Computed values

GeSi$_2$N$_4$ (space group Cc), neutral point defect V$_\text{Ge}$, 28-atom cell, from the pure elements / DFT-r2SCAN (remark: doubtful: it includes the strain energy of another functional's geometry) / formation energy E$_f$: 8.20 eV
indium telluride (In$_4$Te$_3$) (space group R$\bar{3}$m), neutral point defect V$_\text{In}$ (next to 6 Te), 28-atom cell / DFT-PBEsol / N(E) within ~0.4 eV of E$_F$: 0.407 states/eV per atom
SnGeSeTe (space group Cm) / PET-OMat-S (machine-learned potential) / formation energy from the elements: -0.24 eV/atom
Zr$_2$Mo$_2$C$_3$Si (space group P6$_3$mc), point defect Al$_\text{Si}$, 25% Al / DFT-r2SCAN / N(E) within ~0.4 eV of E$_F$: 0.348 states/eV per atom
Ag-Cu compound AgCu (space group P3m1), (11$\bar{2}$0)-oriented surface, 4.1 Å film / DFT (LDA) / N(E) within ~0.2 eV of E$_F$: 0.282 states/eV per atom
Ti-Rh-Co-Al compound TiRhCoAl (space group P4mm) / DFT-PBE (remark: doubtful: it includes the strain energy of another functional's geometry) / formation energy from the elements: -0.71 eV/atom
ordered AlP$_{0.8}$As$_{0.2}$ (space group I$\bar{4}$) / DFT-PBE / mean atomic volume: 21.4 Å3/atom
potassium sulfide (K$_2$S) (space group Fm$\bar{3}$m), (111)-oriented surface, 4.2 Å film / DFT-r2SCAN / EA: 0.89 eV
Mg$_6$SiSnGe (space group Imm2) / DFT-PBE (remark: doubtful: it includes the strain energy of another functional's geometry) / excess enthalpy over a mechanical mixture of Immm Mg$_6$SiGe$_2$ and Immm Mg$_6$SiSn$_2$: 6.165 meV/atom
t-ZrO$_2$ (100), 3.6 Å film / WC (remark: doubtful: it includes the strain energy of another functional's geometry) / surface energy: 0.99 J m⁻² [observed: ZrO2 (tetragonal, P42/nmc): mean surface energy 0.9 J/m² (powder, nanostructure, surface enthalpy, nanocrystalline, area from XRD crystallite size, oxide melt solution calorimetry)]
tantalum oxide (Ta$_2$O$_5$) (space group Cmmm), (010)-oriented surface, 6.5 Å film / DFT-PBEsol / ionization potential (IP): 5.65 eV
sodium rhenium bromide (Na$_2$ReBr$_6$), 2D sheet / DFT-PBE / ionization potential (IP): 6.25 eV
orthorhombic BaCl$_2$, neutral point defect V$_\text{Cl}$ (12-fold site), 24-atom cell, Ba-rich / DFT-PBE / formation energy E$_f$: 0.36 eV
3R-WS2 (space group R3m), Se substituting for S (site 1 of 2), 1 in 24 / r2SCAN+rVV10+SOC (remark: doubtful: it includes the strain energy of another functional's geometry) / substitution energy: 0.58 eV
Na$_4$CaCS (space group P$\bar{6}$m2), neutral point defect V$_\text{Ca}$, 28-atom cell, from the pure elements / PET-MAD-S 1.6 (machine-learned potential) / formation energy E$_f$: 1.11 eV
tantalum tungsten sulfide (Ta$_2$WS$_6$) (space group Cm) / MS2 / N(E) within ~0.2 eV of E$_F$: 0.521 states/eV per atom
PtSeTe (010) (space group Cm), 3.9 Å film / rev-vdW-DF2 / electron work function: 4.57 eV
Co$_2$Ni$_2$HfZrSi$_4$ (space group C222) / MACE-MPA-0 (machine-learned potential) / polycrystalline shear wave velocity: 3.455 km s⁻¹ / Θ$_D$ (elastic): 480.1 K
Pb$_4$S$_2$SeTe (space group R3m), point defect Br$_\text{Se}$, 1 in 4 / DFT-PBE / a-axis length: 4.398 Å / c-axis lattice parameter: 43.12 Å / doped-site bond distance d$_{avg}$, averaged over the 6 nearest neighbours: 3.246 Å / change in cell volume per atom: 1.096 %
sodium tin nitride (NaSnN) (space group P6$_3$mc), (11$\bar{2}$0)-oriented surface, 10.0 Å film / DFT (LDA) (remark: doubtful: it includes the strain energy of another functional's geometry) / surface energy: 0.93 J m⁻²
Ta-Re compound TaRe (space group Cmmm), (100)-oriented surface, 6.3 Å film / r2SCAN+SOC (remark: doubtful: it includes the strain energy of another functional's geometry) / surface energy: 3.71 J m⁻²
molybdenum selenide (MoSe$_2$), vanadium substituting for Mo in a sheet, 25% V / DFT-PBEsol (remark: doubtful: the moment doesn't fit the electron count, so bands are partly filled on this k-mesh) / total magnetic moment per cell: 0.520 μ_B / largest local magnetic moment (spin contribution): 0.246 μ_B
tungsten vanadium sulfide (W$_3$VS$_8$) (space group Pmm2) / PBE+D3(BJ) / N(E) within ~0.4 eV of E$_F$: 0.235 states/eV per atom
PdTeSe (space group C2/m) / RPBE (remark: doubtful: it includes the strain energy of another functional's geometry) / formation energy from the elements: -0.23 eV/atom
antifluorite Mg$_2$Si (110), 11.2 Å film / DFT-PBE / computed E$_g$: 0.25 eV [observed: bulk Mg2Si (cubic, Fm-3m): band gap 0.77 eV]
B20 NiSi (space group P213) / DFT-r2SCAN / N(E) within ~0.2 eV of E$_F$: 0.308 states/eV per atom
Mo-Ag compound MoAg (space group P2$_1$/m), point defect W$_\text{Mo}$, 1 in 16 / DFT-PBEsol / a-axis length: 2.700 Å / unit-cell edge length b: 4.087 Å / c-axis lattice parameter: 5.817 Å / doped-site bond distance d$_{avg}$, averaged over the 12 nearest neighbours: 2.835 Å / change in cell volume per atom: 0.038 %
L12 YPt$_3$ (space group Pm$\bar{3}$m) / DFT-PBE (remark: doubtful) / N(E) within ~0.4 eV of E$_F$: 0.609 states/eV per atom
SnWO4 (space group I41md), neutral W vacancy, 24-atom cell / DFT-r2SCAN / mean radial displacement of the defect's first coordination shell (positive outward): 0.256 Å / maximum atomic displacement in the host lattice: 0.453 Å
ordered Si$_{0.5}$Ge$_{2.5}$N$_4$ (space group Pm), neutral point defect V$_\text{Ge}$ (site 4 of 5), 28-atom cell / DFT-PBEsol (remark: doubtful) / largest local magnetic moment (spin contribution): 0.620 μ_B
nickel germanide (Ni$_2$Ge) (space group P6$_3$/mmc), (11$\bar{2}$0)-oriented surface, 6.0 Å film / revPBE / computed E$_g$: 0.00 eV
Li-Zr-Nb-Cu compound LiZrNbCu (space group Pmm2), neutral point defect Zr$_\text{Li}$ (next to 2 Cu, 2 Li, 6 Nb and 1 Zr), 32-atom cell / DFT-r2SCAN / N(E) within ~0.4 eV of E$_F$: 0.801 states/eV per atom